Relaxed structures from a DFT study of Hf(NEtMe)4 adsorbed on chlorinated monoclinic HfO2(-111), with 2.3 terminal Cl and 6.9 bridging Cl per nm²

They can include metastable forms and reference structures, such as a clean host or a free molecule. Learned potentials proposed many of the starting structures, and made any amorphous part.

A slab (C12Cl24H32Hf37N4O60), relaxed in r2SCAN+rVV10 with the first 42 atoms held:
169
Lattice="11.8704 0 0 -4.9449 11.0328 0 0 0 35" pbc="T T F"
Cl 4.511 2.11 5
Cl -1.092 5.788 5.001
Cl 5.171 9.465 5
Cl -0.351 2.509 5.469
Cl 5.913 6.187 5.468
Cl 0.31 9.863 5.469
Cl 7.944 3.608 5.684
Cl 2.34 7.286 5.684
Cl -3.265 10.963 5.684
Cl 7.888 0.628 5.99
Cl 2.283 4.305 5.99
Cl -3.322 7.982 5.99
O 10.39 0.469 7.192
Hf 9.594 2.335 7.177
O 4.785 4.146 7.191
Hf 3.989 6.012 7.177
O -0.821 7.824 7.192
Hf -1.616 9.69 7.177
Hf 3.752 2.41 7.281
Hf -1.853 6.087 7.281
Hf 4.412 9.765 7.281
O 4.139 0.48 7.472
O -1.466 4.158 7.473
O 4.799 7.835 7.473
Hf 6.124 0.074 7.667
Hf 0.519 3.752 7.667
Hf 6.784 7.429 7.666
O 1.78 2.051 7.759
O 8.045 5.729 7.76
O 2.44 9.406 7.759
Hf 0.452 0.42 7.875
Hf 6.717 4.098 7.874
Hf 1.112 7.775 7.874
O 5.896 2.092 8.122
O 0.29 5.77 8.122
O 6.556 9.447 8.122
O -0.585 2.196 8.509
O 5.681 5.873 8.509
O 0.076 9.551 8.509
O 8.383 2.891 8.671
O 2.777 6.569 8.671
O -2.828 10.246 8.671
O 3.76 2.921 9.388
O -1.845 6.599 9.39
O 4.42 10.276 9.388
O 6.624 0.191 9.748
O 1.019 3.868 9.748
O 7.284 7.544 9.747
O 0.229 0.288 9.986
O 6.496 3.968 9.985
O 0.889 7.644 9.986
Hf 5.439 2.033 10.283
Hf -0.167 5.71 10.285
Hf 6.099 9.386 10.283
O 4.192 0.409 10.451
O -1.413 4.087 10.45
O 4.852 7.764 10.452
Hf -0.273 2.315 10.623
Hf 5.993 5.993 10.624
Hf 0.387 9.671 10.624
Hf 8.528 3.478 10.667
Hf 2.922 7.155 10.667
Hf -2.683 10.832 10.667
O 9.672 1.691 10.83
O 4.067 5.37 10.828
O -1.537 9.046 10.83
Hf 8.428 0.062 10.98
Hf 2.823 3.739 10.98
Hf -2.781 7.416 10.983
O 1.756 1.819 11.293
O 8.021 5.498 11.297
O 2.414 9.175 11.296
O 7.239 1.911 11.516
O 1.633 5.587 11.517
O -3.972 9.261 11.515
O 4.499 2.846 11.882
O -1.108 6.519 11.888
O 5.155 10.196 11.883
O -0.123 2.906 12.641
O 6.143 6.583 12.643
O 0.534 10.257 12.645
O -2.364 10.938 12.749
O 8.849 3.589 12.753
O 3.238 7.263 12.752
O 7.975 0.003 13.142
O 2.372 3.678 13.141
O -3.233 7.356 13.15
Hf 1.547 1.675 13.412
Hf 7.814 5.357 13.414
Hf 2.204 9.034 13.413
O 0.206 0.057 13.497
O 6.476 3.741 13.508
O 0.868 7.413 13.515
Hf 7.735 2.025 13.569
Hf 2.128 5.698 13.571
Hf -3.479 9.38 13.57
O 9.718 1.623 13.811
O 4.112 5.301 13.809
O -1.494 8.976 13.82
Hf 4.501 3.368 13.985
Hf -1.105 7.045 13.998
Hf 5.158 10.723 13.984
O 3.467 1.627 14.107
Hf -1.35 3.442 14.141
O -2.143 5.307 14.128
Hf 4.91 7.122 14.136
O 4.118 8.984 14.115
Hf -0.694 10.798 14.144
Cl 5.986 1.478 15.258
Cl 0.385 5.137 15.261
Cl 6.636 8.826 15.253
Cl 0.315 2.15 15.598
Cl 6.579 5.849 15.612
Cl 0.981 9.532 15.612
Cl 8.595 3.256 15.82
Cl 2.99 6.934 15.82
Cl -2.629 10.621 15.803
Cl 3.752 3.656 16.274
Cl -1.798 7.343 16.308
Cl 4.416 11.018 16.281
H 4.906 0.695 17.684
H -0.542 3.815 17.754
H 7.747 9.065 17.8
H 6.862 10.589 17.863
H 1.201 3.968 17.953
H 5.345 8.724 18.346
H -1.103 10.517 18.427
C 0.269 3.797 18.503
C 7.238 9.766 18.483
C 4.46 0.36 18.635
H 10.257 1.789 18.602
H 5.105 2.839 18.659
H -0.008 5.898 18.956
N 0.327 2.488 19.117
C 6.051 9.044 19.117
N 3.682 1.418 19.244
H 3.064 4.116 19.24
H 5.299 0.043 19.276
N -3.66 10.297 19.416
C 10.885 1.975 19.486
C 0.042 4.943 19.486
H -2.494 8.534 19.47
C 4.527 2.558 19.554
H 6.367 8.158 19.669
Hf 1.734 1.205 19.846
H 5.516 9.702 19.806
H 10.98 1.011 20.01
C 3.732 3.761 20.029
H -0.895 4.821 20.034
H 10.336 2.643 20.163
H 0.856 4.989 20.212
C -2.953 9.266 20.153
H 5.271 2.28 20.321
H 4.396 4.585 20.296
H -2.143 9.706 20.746
H 3.135 3.517 20.914
H -3.596 8.716 20.853
N 1.773 1.414 21.878
H 3.705 0.612 22.033
H 0.059 2.584 22.005
C 2.878 0.921 22.679
C 0.724 2.028 22.674
H 11.297 0.303 22.829
H 2.612 0.059 23.306
H 3.263 1.706 23.349
H 1.166 2.775 23.355
C -0.105 1.037 23.489
H 10.979 1.554 24.044
H 0.51 0.497 24.21

A slab (C12Cl24H32Hf37N4O60), relaxed in r2SCAN+rVV10 with the first 42 atoms held:
169
Lattice="11.8704 0 0 -4.9449 11.0328 0 0 0 35" pbc="T T F"
Cl 4.511 2.11 5
Cl -1.092 5.788 5.001
Cl 5.171 9.465 5
Cl -0.351 2.509 5.469
Cl 5.913 6.187 5.468
Cl 0.31 9.863 5.469
Cl 7.944 3.608 5.684
Cl 2.34 7.286 5.684
Cl -3.265 10.963 5.684
Cl 7.888 0.628 5.99
Cl 2.283 4.305 5.99
Cl -3.322 7.982 5.99
O 10.39 0.469 7.192
Hf 9.594 2.335 7.177
O 4.785 4.146 7.191
Hf 3.989 6.012 7.177
O -0.821 7.824 7.192
Hf -1.616 9.69 7.177
Hf 3.752 2.41 7.281
Hf -1.853 6.087 7.281
Hf 4.412 9.765 7.281
O 4.139 0.48 7.472
O -1.466 4.158 7.473
O 4.799 7.835 7.473
Hf 6.124 0.074 7.667
Hf 0.519 3.752 7.667
Hf 6.784 7.429 7.666
O 1.78 2.051 7.759
O 8.045 5.729 7.76
O 2.44 9.406 7.759
Hf 0.452 0.42 7.875
Hf 6.717 4.098 7.874
Hf 1.112 7.775 7.874
O 5.896 2.092 8.122
O 0.29 5.77 8.122
O 6.556 9.447 8.122
O -0.585 2.196 8.509
O 5.681 5.873 8.509
O 0.076 9.551 8.509
O 8.383 2.891 8.671
O 2.777 6.569 8.671
O -2.828 10.246 8.671
O 3.761 2.921 9.388
O -1.845 6.599 9.39
O 4.42 10.276 9.388
O 6.624 0.19 9.748
O 1.019 3.868 9.748
O 7.285 7.545 9.748
O 0.23 0.289 9.986
O 6.495 3.967 9.985
O 0.889 7.644 9.986
Hf 5.44 2.032 10.283
Hf -0.167 5.709 10.284
Hf 6.1 9.387 10.283
O 4.191 0.409 10.45
O -1.413 4.087 10.449
O 4.853 7.764 10.45
Hf -0.275 2.318 10.627
Hf 5.993 5.992 10.624
Hf 0.387 9.669 10.622
Hf 8.528 3.479 10.667
Hf 2.924 7.156 10.665
Hf -2.683 10.832 10.667
O 9.672 1.692 10.83
O 4.068 5.368 10.831
O -1.538 9.046 10.829
Hf 8.429 0.062 10.979
Hf 2.825 3.738 10.98
Hf -2.781 7.415 10.983
O 1.752 1.821 11.296
O 8.02 5.498 11.296
O 2.416 9.174 11.293
O 7.24 1.911 11.512
O 1.634 5.587 11.512
O -3.972 9.262 11.519
O 4.496 2.838 11.884
O -1.112 6.512 11.888
O 5.159 10.198 11.882
O 6.142 6.58 12.645
O 0.539 10.261 12.638
O -0.129 2.907 12.651
O 3.244 7.264 12.749
O 8.851 3.592 12.751
O -2.368 10.943 12.751
O 7.978 0.001 13.141
O 2.373 3.68 13.143
O -3.233 7.353 13.15
Hf 1.541 1.681 13.412
Hf 7.814 5.354 13.415
Hf 2.208 9.034 13.409
O 0.209 0.057 13.512
O 6.471 3.738 13.505
O 0.869 7.416 13.5
Hf 7.735 2.025 13.569
Hf 2.129 5.703 13.562
Hf -3.477 9.376 13.572
O 9.72 1.621 13.81
O 4.111 5.299 13.82
O -1.493 8.977 13.802
Hf 4.499 3.367 13.99
Hf -1.104 7.045 13.992
Hf 5.16 10.723 13.985
O 3.451 1.632 14.123
Hf 4.913 7.12 14.14
O 4.125 8.982 14.112
Hf -0.697 10.801 14.129
Hf -1.359 3.443 14.159
O -2.15 5.306 14.15
Cl 5.974 1.452 15.237
Cl 0.398 5.148 15.253
Cl 6.647 8.82 15.268
Cl 0.32 2.167 15.615
Cl 6.584 5.843 15.613
Cl 0.969 9.517 15.6
Cl 8.556 3.221 15.802
Cl 2.991 6.94 15.818
Cl -2.611 10.61 15.818
Cl 3.822 3.656 16.305
Cl -1.793 7.37 16.293
Cl 4.437 11.005 16.282
H -1.319 4.469 17.257
H 6.912 0.197 17.731
H 7.009 1.939 17.915
H 8.459 5.389 17.861
H 7.227 10.06 17.984
H 4.679 1.18 18.23
H 10.973 1.152 18.228
C -1.173 4.265 18.332
H -0.43 3.471 18.431
C 6.829 1.012 18.468
H 6.651 3.929 18.716
H -0.742 5.188 18.752
H 0.738 1.3 18.862
C 8.515 5.023 18.898
C 5.41 1.035 19.032
N 9.448 3.91 18.964
C 6.83 10.344 18.962
C -0.243 0.828 19.052
H 5.861 9.857 19.092
H 3.145 9.803 19.215
C 7.12 4.662 19.377
H 6.48 5.547 19.392
H 5.163 0.102 19.541
N 7.872 0.863 19.463
H 8.902 5.874 19.485
H 5.293 1.856 19.744
H -4.353 9.962 19.719
C 2.997 10.552 20.009
Hf 9.255 2.21 20.121
N 11.073 1.318 20.304
H 7.139 4.252 20.393
H 2.091 10.273 20.564
H 3.839 10.464 20.704
H 1.063 1.488 21.288
C 0.049 1.091 21.454
H 0.154 0.027 21.705
H -1.739 4.24 21.902
N 8.685 2.718 21.998
H 7.008 1.52 22.193
H -0.37 1.591 22.329
C 9.389 3.835 22.601
C 7.6 2.202 22.811
H 8.702 4.656 22.858
H 6.928 3.028 23.101
H 9.931 3.558 23.515
H 8.717 0.637 23.802
C 8.06 1.468 24.068
H 7.203 1.069 24.615
H 8.605 2.128 24.744

A slab (C12Cl24H32Hf37N4O60), relaxed in r2SCAN+rVV10 with the first 42 atoms held:
169
Lattice="11.8704 0 0 -4.9449 11.0328 0 0 0 35" pbc="T T F"
Cl 4.511 2.11 5
Cl -1.092 5.788 5.001
Cl 5.171 9.465 5
Cl -0.351 2.509 5.469
Cl 5.913 6.187 5.468
Cl 0.31 9.863 5.469
Cl 7.944 3.608 5.684
Cl 2.34 7.286 5.684
Cl -3.265 10.963 5.684
Cl 7.888 0.628 5.99
Cl 2.283 4.305 5.99
Cl -3.322 7.982 5.99
O 10.39 0.469 7.192
Hf 9.594 2.335 7.177
O 4.785 4.146 7.191
Hf 3.989 6.012 7.177
O -0.821 7.824 7.192
Hf -1.616 9.69 7.177
Hf 3.752 2.41 7.281
Hf -1.853 6.087 7.281
Hf 4.412 9.765 7.281
O 4.139 0.48 7.472
O -1.466 4.158 7.473
O 4.799 7.835 7.473
Hf 6.124 0.074 7.667
Hf 0.519 3.752 7.667
Hf 6.784 7.429 7.666
O 1.78 2.051 7.759
O 8.045 5.729 7.76
O 2.44 9.406 7.759
Hf 0.452 0.42 7.875
Hf 6.717 4.098 7.874
Hf 1.112 7.775 7.874
O 5.896 2.092 8.122
O 0.29 5.77 8.122
O 6.556 9.447 8.122
O -0.585 2.196 8.509
O 5.681 5.873 8.509
O 0.076 9.551 8.509
O 8.383 2.891 8.671
O 2.777 6.569 8.671
O -2.828 10.246 8.671
O 3.76 2.921 9.39
O -1.845 6.598 9.388
O 4.419 10.277 9.388
O 6.624 0.19 9.748
O 1.019 3.868 9.748
O 7.284 7.544 9.747
O 0.229 0.29 9.985
O 6.495 3.966 9.985
O 0.89 7.644 9.986
Hf 5.439 2.032 10.285
Hf -0.166 5.71 10.283
Hf 6.098 9.387 10.283
O 4.192 0.409 10.449
O -1.413 4.086 10.452
O 4.852 7.764 10.45
Hf -0.272 2.316 10.625
Hf 5.993 5.991 10.621
Hf 0.386 9.671 10.623
Hf 8.528 3.477 10.667
Hf 2.922 7.154 10.667
Hf -2.683 10.834 10.667
O 9.673 1.691 10.831
O 4.067 5.368 10.828
O -1.538 9.047 10.827
Hf 8.429 0.061 10.982
Hf 2.824 3.738 10.983
Hf -2.782 7.418 10.979
O 1.754 1.822 11.297
O 8.022 5.495 11.293
O 2.413 9.175 11.296
O 7.239 1.909 11.516
O 1.633 5.584 11.518
O -3.972 9.265 11.512
O 4.497 2.841 11.887
O -1.109 6.52 11.882
O 5.156 10.195 11.884
O -0.125 2.903 12.647
O 6.143 6.579 12.639
O 0.537 10.265 12.643
O 3.24 7.262 12.749
O -2.366 10.945 12.749
O 8.848 3.586 12.752
O 7.977 0.002 13.145
O 2.37 3.676 13.149
O -3.236 7.355 13.14
Hf 1.546 1.676 13.416
Hf 7.813 5.355 13.41
Hf 2.204 9.033 13.412
O 0.203 0.061 13.503
O 6.474 3.735 13.509
O 0.869 7.412 13.505
Hf 7.734 2.023 13.57
Hf 2.128 5.699 13.571
Hf -3.48 9.378 13.567
O 9.716 1.623 13.821
O 4.113 5.296 13.807
O -1.492 8.978 13.793
Hf 4.501 3.367 13.994
Hf -1.106 7.048 13.984
Hf 5.158 10.723 13.991
O 3.463 1.627 14.126
Hf -1.354 3.445 14.144
O -2.143 5.308 14.119
Hf 4.911 7.122 14.13
O 4.117 8.985 14.115
Hf -0.695 10.797 14.14
Cl 6.635 8.816 15.249
Cl 5.995 1.462 15.263
Cl 0.378 5.152 15.265
Cl 0.316 2.173 15.615
Cl 6.578 5.843 15.604
Cl 0.957 9.508 15.608
Cl 8.595 3.26 15.821
Cl 2.998 6.933 15.806
Cl -2.654 10.603 15.781
Cl 3.789 3.663 16.296
Cl -1.847 7.37 16.271
Cl 4.447 11.008 16.297
H 4.402 0.546 17.459
H 0.8 6.591 17.619
H -3.925 8.989 17.962
H 6.897 7.572 18.141
H 0.033 4.533 18.245
H -1.552 5.322 18.217
H 1.839 10.465 18.165
H 1.555 7.998 18.341
H 2.415 1.626 18.386
C 4.301 0.596 18.559
C 1.151 7.011 18.57
C 7.426 8.358 18.687
H -2.685 10.916 18.684
C 2.84 0.776 18.924
H 4.86 1.499 18.853
C -0.812 4.846 18.863
H 1.986 6.381 18.918
H -2.755 7.105 19.087
H 6.679 8.966 19.201
N -0.046 10.469 19.179
C 1.407 10.53 19.174
H -1.254 3.943 19.29
N 0.089 7.099 19.549
H 6.719 0.427 19.633
C -3.442 7.738 19.657
H 1.839 9.705 19.76
H 2.735 0.959 19.997
C -0.367 5.786 19.986
Hf -0.635 8.871 20.299
H 7.887 7.074 20.353
N -2.66 8.704 20.414
H 0.427 5.278 20.56
H -1.205 5.923 20.677
H -4.151 10.16 20.86
C -3.46 9.465 21.355
H 5.221 0.384 21.611
H 7.807 8.801 21.994
H -2.812 10.056 22.008
N -0.022 9.411 22.19
H 0.348 6.684 22.436
C 0.356 10.781 22.494
H -1.348 7.096 22.752
H 1.391 10.844 22.867
C -0.33 7.158 23.148
H 4.654 0.177 23.275
C 0.065 8.601 23.388
H 1.089 8.638 23.798
H -0.299 6.584 24.076
H -0.583 9.032 24.171

A slab (C12Cl24H32Hf37N4O60), relaxed in r2SCAN+rVV10 with the first 42 atoms held:
169
Lattice="11.8704 0 0 -4.9449 11.0328 0 0 0 35" pbc="T T F"
Cl 4.511 2.11 5
Cl -1.092 5.788 5.001
Cl 5.171 9.465 5
Cl -0.351 2.509 5.469
Cl 5.913 6.187 5.468
Cl 0.31 9.863 5.469
Cl 7.944 3.608 5.684
Cl 2.34 7.286 5.684
Cl -3.265 10.963 5.684
Cl 7.888 0.628 5.99
Cl 2.283 4.305 5.99
Cl -3.322 7.982 5.99
O 10.39 0.469 7.192
Hf 9.594 2.335 7.177
O 4.785 4.146 7.191
Hf 3.989 6.012 7.177
O -0.821 7.824 7.192
Hf -1.616 9.69 7.177
Hf 3.752 2.41 7.281
Hf -1.853 6.087 7.281
Hf 4.412 9.765 7.281
O 4.139 0.48 7.472
O -1.466 4.158 7.473
O 4.799 7.835 7.473
Hf 6.124 0.074 7.667
Hf 0.519 3.752 7.667
Hf 6.784 7.429 7.666
O 1.78 2.051 7.759
O 8.045 5.729 7.76
O 2.44 9.406 7.759
Hf 0.452 0.42 7.875
Hf 6.717 4.098 7.874
Hf 1.112 7.775 7.874
O 5.896 2.092 8.122
O 0.29 5.77 8.122
O 6.556 9.447 8.122
O -0.585 2.196 8.509
O 5.681 5.873 8.509
O 0.076 9.551 8.509
O 8.383 2.891 8.671
O 2.777 6.569 8.671
O -2.828 10.246 8.671
O 3.76 2.921 9.388
O -1.847 6.6 9.389
O 4.421 10.275 9.387
O 6.623 0.19 9.747
O 1.019 3.867 9.747
O 7.284 7.546 9.748
O 0.229 0.288 9.986
O 6.495 3.968 9.985
O 0.888 7.644 9.985
Hf 5.438 2.032 10.283
Hf -0.168 5.711 10.284
Hf 6.1 9.386 10.283
O -1.413 4.087 10.449
O 4.191 0.409 10.451
O 4.851 7.764 10.45
Hf -0.273 2.315 10.622
Hf 5.992 5.994 10.624
Hf 0.386 9.67 10.623
Hf 8.528 3.48 10.665
Hf 2.922 7.154 10.666
Hf -2.683 10.831 10.669
O 9.672 1.692 10.827
O 4.067 5.367 10.829
O -1.539 9.046 10.831
Hf 8.429 0.062 10.977
Hf 2.824 3.738 10.982
Hf -2.782 7.417 10.984
O 1.755 1.818 11.297
O 8.018 5.5 11.297
O 2.413 9.174 11.292
O 7.239 1.911 11.511
O 1.633 5.585 11.514
O -3.972 9.263 11.519
O 4.496 2.838 11.884
O -1.11 6.52 11.885
O 5.156 10.195 11.882
O -0.119 2.91 12.64
O 6.141 6.587 12.645
O 0.533 10.257 12.645
O 8.847 3.592 12.746
O 3.239 7.262 12.749
O -2.365 10.94 12.755
O 7.976 0 13.135
O 2.372 3.676 13.147
O -3.236 7.359 13.151
Hf 1.547 1.677 13.413
Hf 7.812 5.356 13.414
Hf 2.205 9.032 13.409
O 0.206 0.06 13.505
O 6.473 3.741 13.501
O 0.866 7.411 13.507
Hf 7.735 2.023 13.562
Hf 2.127 5.698 13.57
Hf -3.482 9.38 13.576
O 9.72 1.625 13.793
O 4.114 5.296 13.807
O -1.497 8.978 13.821
Hf 4.503 3.366 13.989
Hf -1.105 7.048 13.995
Hf 5.154 10.724 13.983
O 3.459 1.628 14.126
Hf -1.354 3.445 14.13
O -2.143 5.309 14.118
Hf 4.909 7.12 14.14
O 4.118 8.981 14.121
Hf -0.693 10.798 14.145
Cl 5.992 1.465 15.242
Cl 0.379 5.133 15.263
Cl 6.635 8.84 15.276
Cl 0.301 2.157 15.608
Cl 6.58 5.857 15.612
Cl 0.992 9.526 15.605
Cl 8.575 3.267 15.793
Cl 2.966 6.91 15.795
Cl -2.625 10.611 15.819
Cl 9.325 0.022 16.256
Cl 3.816 3.659 16.3
Cl -1.797 7.341 16.302
H 4.75 0.317 17.602
H 4.782 8.338 17.913
H 3.1 8.875 17.883
H 10.233 2.513 17.985
H 5.78 1.614 18.195
H 0.112 9.108 18.387
C 5.201 0.742 18.518
C 3.878 8.467 18.534
H 11.007 0.172 18.565
H 7.8 3.355 18.644
H 0.395 1.396 18.814
H 3.552 7.464 18.846
H 3.466 1.968 18.927
C 10.253 2.148 19.026
N 1.157 10.806 19.109
C 11.288 1.046 19.156
C 0.527 9.513 19.323
C 4.068 1.208 19.431
N 8.932 1.723 19.432
C 8.01 2.834 19.59
H -1.31 3.01 19.64
N 4.121 9.361 19.643
H 3.407 0.385 19.705
H 1.258 8.784 19.689
Hf 7.964 0.018 19.948
H 6.074 8.658 19.948
H 7.041 2.487 19.983
H -0.292 9.543 20.055
H 11.388 0.733 20.198
H 8.387 3.579 20.306
H 4.473 1.638 20.351
C 5.172 8.901 20.535
H 4.528 6.833 20.786
H 5.451 9.728 21.196
C 4.782 7.702 21.395
N 7.771 0.188 21.971
H 3.918 7.952 22.013
H 1.353 9.721 21.984
H 5.605 7.415 22.054
H 8.962 1.872 22.209
C 1.873 10.387 22.679
C 8.434 1.148 22.839
H 1.106 10.991 23.187
H 5.262 11.016 23.275
H 7.68 1.715 23.411
H 2.345 9.748 23.437
C 9.43 0.527 23.816
H 9.909 1.302 24.418
H 3.999 10.864 24.501
